{"compound": "TlHfS2F", "space_group": "P21/m", "system": "(100) surface, 15.0 Å film", "method": "TM", "conduction band minimum below the vacuum level [eV]": 4.50}
{"compound": "Nb5Pd4Au", "space_group": "#123", "method": "HSE06", "density of states within about 0.2 eV of the Fermi energy [states/eV per atom]": 0.629}
{"compound": "Ca2Cu4Si3P", "space_group": "#99", "system": "P-site As, 1 in 4", "method": "AM05", "density of states within about 0.4 eV of the Fermi energy [states/eV per atom]": 0.262}
{"compound": "ZrNbB2", "space_group": "C2", "method": "r2SCAN", "cell parameter a [Å]": 3.413, "b-axis lattice constant [Å]": 9.162, "unit-cell parameter c [Å]": 3.186}
{"compound": "WRh3", "space_group": "#194", "system": "Rh-site Y, 1 in 18", "method": "rMS-RPBEl", "density of states within about 0.4 eV of the Fermi energy [states/eV per atom]": 0.743}
{"compound": "HfTaAl4", "space_group": "#216", "system": "neutral vacant Ta site, 24-atom cell", "method": "LDA", "density of states within about 0.4 eV of the Fermi energy [states/eV per atom]": 0.520}
{"compound": "In2Al5As6Sb", "space_group": "Cm", "system": "neutral As-on-In antisite (next to 1 As and 3 Sb), 42-atom cell, from the pure elements", "method": "r2SCAN+rVV10", "remark": "doubtful: it includes the strain energy of another functional's geometry", "formation energy [eV]": 0.78}
{"compound": "Mg4La2PtAg", "space_group": "Amm2", "system": "(010) surface, 6.6 Å film", "method": "PBEsol", "work function Φ [eV]": 3.25}
{"compound": "Nb2O2F3(001) surface", "space_group": "#15", "system": "5.4 Å film", "method": "r2SCAN+rVV10", "surface formation energy [J/m2]": 1.39}
{"compound": "Rb2Ni3S4(110) surface", "space_group": "#69", "system": "5.0 Å film", "method": "r2SCAN+rVV10", "remark": "doubtful: it includes the strain energy of another functional's geometry", "surface formation energy [J/m2]": 0.92}
{"compound": "Hf2NiAl3", "space_group": "#194", "system": "Hf-site Mo, 1 in 12", "method": "PBEsol", "density of states within about 0.4 eV of the Fermi energy [states/eV per atom]": 0.777}
{"compound": "Hg2Zn3SeTe4", "space_group": "R3m", "system": "(11-20) surface, 6.5 Å film", "method": "HSE06", "average nearest-neighbor distance ⟨d_NN⟩ [Å]": 2.595, "film thickness t from the outermost nuclear positions [Å]": 5.079, "min. internuclear distance [Å]": 2.397}
{"compound": "VPt3", "space_group": "Pm-3m", "method": "HSE06", "density of states within about 0.4 eV of the Fermi energy [states/eV per atom]": 0.459, "spin polarization near E_F [%]": 25.92, "largest local magnetic moment (spin contribution) [μ_B]": 1.890, "measured": "VPt3 (phase not stated): ordered moment = 1 μB (for V, 1.7 K, atomically ordered)"}
{"compound": "W3VS7Se", "space_group": "#156", "method": "HISS", "largest local magnetic moment (spin contribution) [μ_B]": 1.186}
{"compound": "SnS2", "space_group": "#166", "method": "HISS", "computed widest DOS gap near the Fermi level E_F [eV]": 2.618, "computed HOMO-LUMO gap [eV]": 2.618, "measured": "SnS2 (berndtite, P-3m1): band gap = 2.1 eV"}
{"compound": "RhPd2Pt6", "space_group": "#71", "method": "HSE06", "density of states within about 0.4 eV of the Fermi energy [states/eV per atom]": 1.242, "E_mix (ref. RhPt8 and RhPd8, both I4/mmm) [meV per atom]": -11.03}